Relaxed structures from a DFT study of Be on Ga's site at the coherent twin boundary on (111) in GaSb (F-43m)

They can include metastable forms and reference structures, such as a clean host or a free molecule. Learned potentials proposed many of the starting structures, and made any amorphous part.

A guest at one site (BeGa119Sb120, charge -1), relaxed in r2SCAN:
240
Lattice="13.009 -7.5107 0 0 15.0215 0 0 0 35.4334" pbc="T T T"
Ga 6.506 -3.755 0
Ga 10.847 -3.758 0.011
Ga 0.003 0 0.007
Ga 4.336 0.001 0.007
Ga 8.673 0 0
Ga 2.17 3.754 0.007
Ga 6.501 3.752 0.012
Ga 10.843 3.755 0.001
Ga 0.002 7.51 0
Ga 4.338 7.51 0
Ga 8.675 7.51 0.001
Ga 2.17 11.271 0.012
Sb 6.504 -3.754 2.651
Sb 10.856 -3.764 2.664
Sb 0.011 0.005 2.657
Sb 4.325 0.006 2.657
Sb 8.67 -0.001 2.651
Sb 2.168 3.743 2.657
Sb 6.49 3.746 2.665
Sb 10.842 3.757 2.652
Sb 0.002 7.509 2.652
Sb 4.335 7.508 2.652
Sb 8.676 7.509 2.652
Sb 2.169 11.282 2.665
Ga 8.675 -5.005 3.533
Ga 10.84 -1.255 3.533
Ga 6.495 -1.246 3.535
Ga 8.672 2.506 3.534
Ga 2.169 6.247 3.536
Ga 6.507 6.256 3.534
Ga 10.851 6.264 3.537
Ga 0.004 10.014 3.534
Ga 4.334 10.014 3.534
Ga 2.169 -1.243 3.592
Ga 0.009 2.499 3.592
Ga 4.329 2.499 3.592
Sb 8.69 -5.014 6.184
Sb 10.855 -1.264 6.183
Sb 6.495 -1.247 6.186
Sb 2.167 -1.09 6.234
Sb 0.14 2.422 6.234
Sb 4.195 2.422 6.234
Sb 8.654 2.496 6.185
Sb 2.168 6.248 6.186
Sb 6.489 6.246 6.185
Sb 10.849 6.263 6.187
Sb 0.003 10.033 6.185
Sb 4.333 10.033 6.184
Ga 10.898 -6.236 7.043
Ga 4.288 -2.465 7.043
Ga 6.447 1.275 7.043
Ga 0.009 4.946 7.042
Ga 4.328 4.946 7.043
Ga 0.048 12.556 7.044
Ga 8.669 -2.501 7.053
Be 2.169 1.252 7.062
Ga 10.841 1.252 7.057
Ga 8.676 5.008 7.055
Ga 2.169 8.758 7.054
Ga 6.505 8.762 7.057
Sb 2.167 1.251 9.568
Sb 10.851 -6.254 9.724
Sb 4.323 -2.496 9.724
Sb 8.669 -2.503 9.73
Sb 6.491 1.257 9.724
Sb 10.839 1.251 9.732
Sb -0.001 4.993 9.724
Sb 4.334 4.993 9.725
Sb 8.672 5.007 9.731
Sb 2.166 8.76 9.731
Sb 6.503 8.762 9.732
Sb 0.009 12.525 9.725
Ga 8.678 -5.012 10.609
Ga 10.845 -1.258 10.609
Ga 2.166 -1.196 10.59
Ga 6.495 -1.249 10.604
Ga 0.046 2.475 10.589
Ga 4.286 2.475 10.59
Ga 8.662 2.499 10.61
Ga 13.008 2.511 10.61
Ga 2.166 6.25 10.604
Ga 6.495 6.253 10.61
Ga 10.845 6.262 10.605
Ga 4.333 10.022 10.61
Sb 0.008 2.499 13.25
Sb 8.673 -5.007 13.266
Sb 6.501 -1.25 13.263
Sb 10.841 -1.253 13.266
Sb 2.167 -1.242 13.251
Sb 4.327 2.499 13.251
Sb 8.67 2.503 13.266
Sb 2.167 6.256 13.263
Sb 6.502 6.258 13.267
Sb 10.842 6.261 13.264
Sb -0.001 10.016 13.266
Sb 4.334 10.016 13.266
Ga 6.504 -3.754 14.147
Ga 10.849 -3.761 14.14
Ga 0.002 0.002 14.148
Ga 4.331 0.002 14.148
Ga 8.67 -0.002 14.147
Ga 6.494 3.75 14.141
Ga 2.167 3.751 14.148
Ga 10.838 3.757 14.148
Ga 0 7.51 14.147
Ga 4.333 7.51 14.148
Ga 8.672 7.509 14.148
Ga 2.166 11.277 14.141
Sb 6.504 -3.755 16.807
Sb 10.843 -3.757 16.802
Sb 0 0 16.808
Sb 4.336 0 16.808
Sb 8.672 0 16.807
Sb 2.168 3.755 16.807
Sb 6.501 3.754 16.803
Sb 10.84 3.756 16.808
Sb 0 7.511 16.807
Sb 4.335 7.511 16.808
Sb 8.672 7.511 16.808
Sb 2.167 11.269 16.803
Ga 10.84 -6.259 17.693
Ga 4.335 -2.503 17.693
Ga 8.674 -2.505 17.69
Ga 2.167 1.252 17.694
Ga 6.503 1.251 17.693
Ga 10.84 1.252 17.693
Ga -0.001 5.006 17.693
Ga 4.335 5.007 17.693
Ga 8.669 5.006 17.692
Ga 2.167 8.765 17.691
Ga 6.503 8.762 17.693
Ga -0.001 12.519 17.694
Sb 8.674 -2.504 20.35
Sb 10.841 -6.258 20.352
Sb 4.336 -2.503 20.352
Sb 2.168 1.252 20.352
Sb 6.505 1.252 20.352
Sb 10.841 1.252 20.352
Sb 0 5.008 20.351
Sb 4.336 5.008 20.352
Sb 8.671 5.007 20.351
Sb 2.168 8.764 20.351
Sb 6.504 8.763 20.352
Sb 0 12.518 20.352
Ga 8.672 -5.007 21.239
Ga 2.168 -1.252 21.239
Ga 6.505 -1.252 21.237
Ga 10.841 -1.252 21.238
Ga 0 2.504 21.239
Ga 4.336 2.504 21.239
Ga 8.672 2.504 21.239
Ga 2.168 6.26 21.237
Ga 6.504 6.259 21.239
Ga 10.84 6.259 21.238
Ga -0.001 10.015 21.239
Ga 4.336 10.014 21.239
Sb 8.673 -5.007 23.894
Sb 2.169 -1.251 23.894
Sb 6.506 -1.252 23.893
Sb 10.842 -1.251 23.894
Sb 0.001 2.504 23.894
Sb 4.337 2.504 23.894
Sb 8.674 2.504 23.895
Sb 2.169 6.26 23.893
Sb 6.505 6.26 23.895
Sb 10.841 6.259 23.894
Sb 0.001 10.015 23.895
Sb 4.337 10.015 23.895
Ga 6.505 -3.755 24.787
Ga 10.841 -3.755 24.786
Ga 0 0 24.786
Ga 4.337 0 24.786
Ga 8.673 0 24.787
Ga 2.169 3.756 24.786
Ga 6.505 3.756 24.787
Ga 10.841 3.756 24.787
Ga 0 7.511 24.787
Ga 4.336 7.511 24.787
Ga 8.673 7.511 24.787
Ga 2.168 11.266 24.787
Sb 6.506 -3.754 27.46
Sb 10.843 -3.754 27.459
Sb 0.002 0.001 27.46
Sb 4.339 0.001 27.46
Sb 8.674 0.001 27.46
Sb 2.17 3.757 27.459
Sb 6.507 3.756 27.46
Sb 10.843 3.756 27.461
Sb 0.002 7.511 27.46
Sb 4.339 7.511 27.46
Sb 8.675 7.512 27.461
Sb 2.17 11.267 27.46
Ga 8.675 -5.006 28.352
Ga 2.171 -1.251 28.352
Ga 6.507 -1.251 28.354
Ga 10.843 -1.251 28.352
Ga 0.003 2.505 28.351
Ga 4.339 2.505 28.352
Ga 8.676 2.505 28.353
Ga 2.171 6.26 28.354
Ga 6.508 6.26 28.353
Ga 10.844 6.26 28.355
Ga 0.003 10.015 28.353
Ga 4.339 10.015 28.353
Sb 8.674 -5.007 31.004
Sb 2.169 -1.252 31.003
Sb 6.506 -1.252 31.006
Sb 10.842 -1.252 31.004
Sb 0.001 2.504 31.003
Sb 4.337 2.503 31.003
Sb 8.674 2.504 31.004
Sb 2.17 6.26 31.006
Sb 6.506 6.258 31.004
Sb 10.842 6.258 31.007
Sb 0.002 10.014 31.004
Sb 4.338 10.014 31.004
Ga 10.843 -6.258 31.894
Ga 4.338 -2.503 31.894
Ga 8.676 -2.504 31.895
Ga 2.17 1.252 31.892
Ga 6.506 1.253 31.894
Ga 10.843 1.252 31.892
Ga 0.002 5.007 31.893
Ga 4.339 5.007 31.894
Ga 8.673 5.006 31.896
Ga 2.17 8.764 31.896
Ga 6.507 8.763 31.892
Ga 0.003 12.518 31.894
Sb 10.844 -6.26 34.547
Sb 4.337 -2.502 34.546
Sb 8.678 -2.506 34.549
Sb 2.169 1.251 34.545
Sb 6.503 1.251 34.546
Sb 10.842 1.251 34.545
Sb 0.002 5.005 34.546
Sb 4.336 5.005 34.547
Sb 2.17 8.767 34.55
Sb 6.506 8.762 34.545
Sb 0.002 12.519 34.547
Sb 8.67 5.004 34.55

A guest at one site (BeGa119Sb120, charge -1), relaxed in r2SCAN:
240
Lattice="13.009 -7.5107 0 0 15.0215 0 0 0 35.4334" pbc="T T T"
Ga 6.505 -3.754 0.001
Ga 10.843 -3.756 0.001
Ga 0.001 0.001 0
Ga 4.337 -0.001 -0.002
Ga 8.673 0 0
Ga 2.168 3.756 -0.002
Ga 6.506 3.756 -0.002
Ga 10.84 3.755 0.001
Ga 0.002 7.51 0.001
Ga 4.337 7.511 0
Ga 8.672 7.51 0.001
Ga 2.169 11.268 0.001
Sb 6.505 -3.751 2.655
Sb 10.845 -3.758 2.655
Sb 0.001 0 2.653
Sb 4.337 0.001 2.65
Sb 8.672 0 2.653
Sb 2.17 3.755 2.65
Sb 6.504 3.755 2.65
Sb 10.838 3.753 2.655
Sb 0.004 7.509 2.655
Sb 4.337 7.51 2.653
Sb 8.669 7.509 2.655
Sb 2.168 11.27 2.655
Ga 8.674 -5.007 3.54
Ga 10.842 -1.252 3.539
Ga 2.171 -1.246 3.549
Ga 6.504 -1.246 3.549
Ga 0.006 2.502 3.549
Ga 4.337 2.504 3.541
Ga 8.668 2.502 3.549
Ga 2.173 6.255 3.549
Ga 6.502 6.255 3.549
Ga 10.842 6.259 3.54
Ga 0.001 10.014 3.54
Ga 4.337 10.015 3.539
Sb 8.673 -5.007 6.19
Sb 10.843 -1.253 6.189
Sb 2.171 -1.237 6.2
Sb 6.502 -1.237 6.2
Sb 0.015 2.498 6.2
Sb 4.337 2.503 6.183
Sb 8.659 2.498 6.2
Sb 2.18 6.249 6.2
Sb 6.493 6.249 6.2
Sb 10.84 6.258 6.189
Sb 0 10.014 6.19
Sb 4.337 10.016 6.189
Ga 10.847 -6.257 7.076
Ga 4.338 -2.501 7.083
Ga 8.67 -2.5 7.076
Ga 2.184 1.26 7.134
Ga 6.491 1.261 7.133
Ga 10.837 1.254 7.076
Ga 0.003 5.006 7.083
Ga 4.338 4.99 7.133
Ga 8.672 5.006 7.083
Ga 2.17 8.757 7.076
Ga 6.505 8.757 7.076
Ga 0.005 12.521 7.076
Sb 10.858 -6.255 9.745
Sb 8.659 -2.492 9.745
Sb 10.823 1.256 9.745
Sb 2.172 8.745 9.745
Sb 6.5 8.744 9.745
Sb 0.013 12.529 9.745
Sb 4.336 -2.492 9.751
Sb 2.307 1.331 9.796
Sb 6.365 1.332 9.796
Sb 4.336 4.846 9.795
Sb 0.01 5.001 9.751
Sb 8.662 5.001 9.751
Ga 10.845 -1.256 10.617
Ga 2.173 -1.192 10.605
Ga 6.498 -1.191 10.605
Ga 0.055 2.477 10.605
Be 4.335 2.502 10.621
Ga 8.616 2.477 10.604
Ga 2.218 6.222 10.605
Ga 6.453 6.222 10.605
Ga 10.835 6.255 10.617
Ga -0.001 10.013 10.616
Ga 4.335 10.019 10.617
Ga 8.672 10.013 10.616
Sb 4.337 2.503 13.1
Sb 8.673 -5.007 13.271
Sb 10.839 -1.251 13.272
Sb 2.178 -1.244 13.264
Sb 6.495 -1.243 13.264
Sb 0.012 2.508 13.264
Sb 8.66 2.508 13.264
Sb 2.171 6.246 13.264
Sb 6.502 6.246 13.264
Sb 10.843 6.26 13.272
Sb 0 10.014 13.271
Sb 4.337 10.012 13.272
Ga 10.849 -3.76 14.144
Ga 6.503 -3.747 14.143
Ga 0.007 0.004 14.144
Ga 8.665 0.004 14.144
Ga 4.336 0.058 14.12
Ga 2.218 3.726 14.12
Ga 6.454 3.726 14.12
Ga 10.832 3.751 14.143
Ga 0.007 7.505 14.143
Ga 4.336 7.502 14.144
Ga 8.665 7.505 14.143
Ga 2.169 11.275 14.144
Sb 6.504 -3.754 16.804
Sb 10.842 -3.756 16.804
Sb 0.002 0.001 16.805
Sb 4.336 0.009 16.785
Sb 8.67 0.001 16.805
Sb 2.176 3.75 16.785
Sb 6.496 3.75 16.786
Sb 10.839 3.754 16.804
Sb 0.001 7.51 16.804
Sb 4.336 7.508 16.805
Sb 8.671 7.51 16.804
Sb 2.168 11.268 16.804
Ga 4.336 -2.493 17.678
Ga 8.673 -2.503 17.687
Ga 10.84 1.25 17.687
Ga 2.172 1.254 17.686
Ga 6.499 1.254 17.686
Ga 0.009 5.001 17.678
Ga 4.336 5.002 17.686
Ga 8.662 5.001 17.678
Ga 13.007 5.008 17.687
Ga 2.169 8.762 17.687
Ga 6.502 8.762 17.687
Ga 10.841 8.76 17.687
Sb 10.84 -6.259 20.347
Sb 4.336 -2.5 20.34
Sb 8.673 -2.504 20.347
Sb 2.169 1.252 20.346
Sb 6.503 1.252 20.346
Sb 10.841 1.251 20.347
Sb 0.003 5.005 20.34
Sb 4.336 5.006 20.346
Sb 8.669 5.005 20.34
Sb 2.168 8.763 20.347
Sb 6.504 8.763 20.347
Sb -0.001 12.518 20.347
Ga 8.672 -5.008 21.233
Ga 2.168 -1.251 21.231
Ga 6.503 -1.251 21.231
Ga 10.843 -1.254 21.229
Ga 0 2.503 21.231
Ga 4.335 2.503 21.234
Ga 8.671 2.503 21.231
Ga 2.168 6.258 21.231
Ga 6.503 6.258 21.231
Ga 10.837 6.257 21.229
Ga -0.001 10.014 21.233
Ga 4.335 10.017 21.229
Sb 8.672 -5.007 23.89
Sb 2.168 -1.252 23.889
Sb 6.504 -1.252 23.889
Sb 10.842 -1.252 23.887
Sb 0 2.504 23.889
Sb 4.336 2.504 23.89
Sb 8.672 2.504 23.889
Sb 2.168 6.259 23.889
Sb 6.504 6.259 23.889
Sb 10.839 6.258 23.887
Sb 0 10.015 23.89
Sb 4.336 10.016 23.887
Ga 13.007 -7.511 24.779
Ga 6.503 -3.755 24.781
Ga 10.84 -3.756 24.781
Ga 4.335 0 24.781
Ga 8.672 -0.001 24.779
Ga 2.167 3.755 24.781
Ga 6.504 3.755 24.781
Ga 10.84 3.755 24.781
Ga -0.001 7.51 24.781
Ga 4.335 7.511 24.779
Ga 8.672 7.51 24.781
Ga 2.167 11.266 24.781
Sb 6.505 -3.755 27.455
Sb 10.841 -3.755 27.455
Sb 0 0 27.454
Sb 4.337 0 27.456
Sb 8.673 0 27.454
Sb 2.168 3.756 27.456
Sb 6.505 3.756 27.456
Sb 10.841 3.756 27.455
Sb 0 7.511 27.455
Sb 4.337 7.511 27.454
Sb 8.673 7.511 27.455
Sb 2.168 11.267 27.455
Ga 8.674 -5.006 28.347
Ga 2.169 -1.251 28.347
Ga 6.506 -1.251 28.347
Ga 10.841 -1.251 28.347
Ga 0.001 2.504 28.347
Ga 4.337 2.505 28.347
Ga 8.674 2.504 28.347
Ga 2.169 6.26 28.347
Ga 6.505 6.26 28.347
Ga 10.842 6.26 28.347
Ga 0.001 10.015 28.347
Ga 4.337 10.015 28.347
Sb 8.672 -5.007 31.001
Sb 2.168 -1.252 31
Sb 6.505 -1.252 31
Sb 10.84 -1.251 31
Sb -0.001 2.503 31
Sb 4.336 2.504 31
Sb 8.673 2.504 31
Sb 2.168 6.26 31
Sb 6.504 6.26 31
Sb 10.841 6.259 31
Sb 0 10.014 31.001
Sb 4.336 10.014 31
Ga 10.841 -6.259 31.89
Ga 4.337 -2.504 31.887
Ga 8.673 -2.503 31.89
Ga 2.168 1.252 31.888
Ga 6.505 1.252 31.888
Ga 10.841 1.252 31.89
Ga 0 5.008 31.887
Ga 4.337 5.008 31.888
Ga 8.673 5.008 31.888
Ga 2.168 8.763 31.89
Ga 6.505 8.763 31.89
Ga 0 12.518 31.89
Sb 10.84 -6.26 34.544
Sb 4.336 -2.504 34.542
Sb 8.674 -2.504 34.544
Sb 2.168 1.252 34.542
Sb 6.504 1.252 34.542
Sb 10.842 1.251 34.544
Sb 0 5.007 34.542
Sb 4.336 5.007 34.542
Sb 8.673 5.007 34.542
Sb 2.168 8.763 34.544
Sb 6.504 8.763 34.544
Sb -0.001 12.518 34.544

A guest at one site (BeGa119Sb120, charge -1), relaxed in r2SCAN:
240
Lattice="13.009 -7.5107 0 0 15.0215 0 0 0 35.4334" pbc="T T T"
Ga 0.009 0.007 -0.003
Ga 8.663 0.007 -0.003
Ga 4.336 7.502 -0.003
Ga 4.336 0.012 0.055
Ga 2.177 3.752 0.055
Ga 6.496 3.753 0.055
Sb 10.858 -3.759 2.647
Sb 6.501 -3.735 2.647
Sb 0.01 0.008 2.649
Sb 8.662 0.008 2.649
Sb 10.823 3.751 2.647
Sb 0.014 7.501 2.647
Sb 4.336 7.501 2.649
Sb 8.658 7.501 2.647
Sb 2.172 11.287 2.647
Sb 4.336 0.164 2.699
Sb 2.308 3.677 2.699
Sb 6.365 3.677 2.7
Ga 8.673 -5.005 3.514
Ga 2.218 -1.212 3.502
Ga 6.455 -1.212 3.502
Ga 10.836 -1.246 3.512
Ga 0.057 2.53 3.501
Be 4.337 2.507 3.523
Ga 8.617 2.531 3.502
Ga 2.175 6.201 3.501
Ga 6.498 6.201 3.502
Ga 10.846 6.264 3.511
Ga 0.001 10.017 3.514
Ga 4.337 10.011 3.512
Sb 4.336 2.506 6.005
Sb 8.673 -5.005 6.171
Sb 10.843 -1.251 6.169
Sb 2.17 -1.237 6.163
Sb 6.503 -1.237 6.163
Sb 0.012 2.501 6.163
Sb 8.661 2.501 6.163
Sb 2.178 6.254 6.163
Sb 6.495 6.254 6.163
Sb 10.839 6.26 6.169
Sb 0 10.016 6.171
Sb 4.336 10.018 6.169
Ga 10.85 -6.254 7.048
Ga 4.337 -2.493 7.045
Ga 8.667 -2.496 7.048
Ga 2.218 1.283 7.025
Ga 6.456 1.283 7.025
Ga 10.834 1.257 7.048
Ga 0.008 5.006 7.045
Ga 4.337 4.953 7.025
Ga 8.666 5.006 7.045
Ga 2.17 8.757 7.048
Ga 6.504 8.757 7.048
Ga 0.007 12.526 7.048
Sb 10.843 -6.257 9.726
Sb 4.336 -2.503 9.724
Sb 8.67 -2.501 9.726
Sb 2.177 1.257 9.708
Sb 6.496 1.257 9.708
Sb 10.838 1.253 9.726
Sb 0 5.008 9.724
Sb 4.336 4.998 9.708
Sb 8.673 5.008 9.724
Sb 2.169 8.76 9.726
Sb 6.504 8.76 9.726
Sb 0.002 12.52 9.726
Ga 8.672 -5.007 10.612
Ga 10.84 -1.252 10.612
Ga 2.17 -1.244 10.607
Ga 6.501 -1.244 10.607
Ga 0.008 2.502 10.607
Ga 4.336 2.504 10.617
Ga 8.664 2.502 10.607
Ga 2.173 6.253 10.607
Ga 6.498 6.253 10.607
Ga 10.84 6.259 10.612
Ga -0.001 10.014 10.612
Ga 4.336 10.014 10.612
Sb 8.673 -5.008 13.268
Sb 10.841 -1.252 13.268
Sb 2.17 -1.25 13.265
Sb 6.505 -1.25 13.265
Sb 0.003 2.503 13.265
Sb 4.337 2.503 13.271
Sb 8.671 2.503 13.265
Sb 2.171 6.257 13.265
Sb 6.504 6.257 13.265
Sb 10.842 6.259 13.268
Sb 0.001 10.014 13.268
Sb 4.337 10.014 13.268
Ga 6.505 -3.754 14.151
Ga 10.843 -3.757 14.151
Ga 0.001 0 14.153
Ga 4.337 0 14.155
Ga 8.672 0 14.153
Ga 2.169 3.754 14.155
Ga 6.504 3.754 14.155
Ga 10.839 3.754 14.151
Ga 0.002 7.509 14.151
Ga 4.337 7.509 14.153
Ga 8.671 7.509 14.151
Ga 2.169 11.267 14.151
Sb 6.505 -3.756 16.811
Sb 10.842 -3.757 16.81
Sb 0.001 -0.001 16.811
Sb 4.337 -0.002 16.813
Sb 8.673 -0.001 16.811
Sb 2.169 3.754 16.813
Sb 6.506 3.754 16.813
Sb 10.841 3.753 16.81
Sb 0.001 7.509 16.81
Sb 4.337 7.509 16.811
Sb 8.673 7.509 16.81
Sb 2.169 11.265 16.811
Ga 8.673 -2.506 17.698
Ga 2.168 1.25 17.7
Ga 6.505 1.25 17.7
Ga 10.841 1.25 17.698
Ga 0 5.005 17.7
Ga 4.337 5.005 17.7
Ga 8.673 5.005 17.7
Ga 2.168 8.761 17.698
Ga 6.505 8.761 17.698
Ga 10.841 8.76 17.698
Ga 0 12.516 17.698
Ga 4.337 12.516 17.7
Sb 8.673 -2.506 20.356
Sb 2.168 1.249 20.357
Sb 6.505 1.249 20.357
Sb 10.841 1.249 20.356
Sb 0 5.005 20.357
Sb 4.337 5.005 20.357
Sb 8.673 5.005 20.357
Sb 2.169 8.76 20.356
Sb 6.505 8.76 20.356
Sb 10.841 8.76 20.356
Sb 0 12.516 20.356
Sb 4.337 12.515 20.357
Ga 6.505 -1.255 21.244
Ga 10.84 -1.254 21.244
Ga 0 2.501 21.244
Ga 4.336 2.501 21.244
Ga 8.673 2.501 21.244
Ga 2.168 6.257 21.244
Ga 6.504 6.257 21.244
Ga 10.841 6.257 21.244
Ga 0 10.012 21.244
Ga 4.336 10.011 21.244
Ga 8.673 10.012 21.244
Ga 2.168 13.767 21.244
Sb 6.505 -1.254 23.899
Sb 10.841 -1.254 23.898
Sb 0 2.501 23.899
Sb 4.337 2.502 23.898
Sb 8.673 2.501 23.899
Sb 2.169 6.257 23.899
Sb 6.505 6.257 23.899
Sb 10.841 6.257 23.898
Sb 0 10.012 23.898
Sb 4.337 10.012 23.898
Sb 8.673 10.012 23.898
Sb 2.168 13.768 23.899
Ga 10.841 -3.758 24.792
Ga 4.336 -0.002 24.792
Ga 8.673 -0.003 24.794
Ga 2.168 3.753 24.792
Ga 6.504 3.753 24.792
Ga 10.841 3.753 24.792
Ga 0 7.508 24.792
Ga 4.336 7.509 24.794
Ga 8.672 7.508 24.792
Ga 2.168 11.264 24.792
Ga 6.504 11.264 24.792
Ga -0.001 15.019 24.794
Sb 6.505 -3.756 27.463
Sb 10.842 -3.756 27.463
Sb 0 -0.001 27.466
Sb 4.337 0 27.463
Sb 8.674 -0.001 27.466
Sb 2.169 3.755 27.463
Sb 6.505 3.755 27.463
Sb 10.841 3.755 27.463
Sb 0.001 7.51 27.463
Sb 4.337 7.511 27.466
Sb 8.673 7.51 27.463
Sb 2.169 11.266 27.463
Ga 8.674 -5.008 28.356
Ga 2.17 -1.252 28.358
Ga 6.505 -1.252 28.358
Ga 10.844 -1.253 28.36
Ga 0.002 2.504 28.358
Ga 4.338 2.503 28.358
Ga 8.673 2.504 28.358
Ga 2.169 6.258 28.358
Ga 6.506 6.258 28.358
Ga 10.84 6.258 28.36
Ga 0.001 10.014 28.356
Ga 4.338 10.016 28.36
Sb 8.672 -5.007 31.006
Sb 10.845 -1.254 31.011
Sb 2.168 -1.25 31.008
Sb 6.504 -1.25 31.008
Sb 0.002 2.503 31.008
Sb 4.336 2.504 31.007
Sb 8.67 2.503 31.008
Sb 2.169 6.258 31.008
Sb 6.503 6.258 31.008
Sb 10.836 6.257 31.011
Sb -0.001 10.015 31.006
Sb 4.336 10.02 31.011
Ga 10.841 -6.259 31.894
Ga 4.336 -2.497 31.906
Ga 8.673 -2.502 31.894
Ga 2.17 1.253 31.902
Ga 6.503 1.253 31.902
Ga 10.84 1.252 31.894
Ga 0.005 5.005 31.906
Ga 4.336 5.006 31.902
Ga 8.667 5.005 31.906
Ga 2.169 8.763 31.894
Ga 6.504 8.763 31.894
Ga 0 12.519 31.894
Sb 10.842 -6.258 34.545
Sb 8.672 -2.5 34.545
Sb 10.838 1.253 34.545
Sb 2.169 8.763 34.546
Sb 6.502 8.763 34.546
Sb 0 12.522 34.545
Sb 4.336 -2.484 34.56
Sb 2.178 1.26 34.552
Sb 6.494 1.26 34.552
Sb 0.015 5 34.559
Sb 4.336 4.997 34.552
Sb 8.657 5 34.559
Ga 6.501 -3.753 35.428
Ga 10.843 -3.751 35.428
Ga 13.008 -0.001 35.428
Ga 10.839 3.76 35.428
Ga 8.674 7.51 35.428
Ga 2.171 11.269 35.428
